DFT results

| formula | system | functional | remark | result |
|---|---|---|---|---|
| Ir(111), with a quarter layer of O in fcc hollows (2×2) | Br atom (bonded to Ti) of intact adsorbed TiBr4, coverage 0.98 per nm² | r²SCAN ΔSCF on r²SCAN+rVV10 geometries | its lab check passed, but had no case like this; at best metastable, as a reacted form is lower; a bond of the surface opens | core-level Br 3d5/2 binding energy (from the Fermi level, calibrated to one measured line) 68.37 eV |
| am-HfO2 with a surface OH concentration of 6.7 per nm² | Br atom (bonded to Hf of the surface; accepting an H bond from O) of reacted SiBr4 (split into Br3Si (on O) and Br (on Hf)), coverage 0.84 per nm² | PBEsol ΔSCF on r²SCAN+rVV10 geometries | its lab check passed, but had no case like this; one small patch, and a learned potential made the glass; other products may be lower | core-level Br 3d5/2 binding energy (from the vacuum level of the adsorbate-free surface, calibrated to one measured line) 72.82 eV |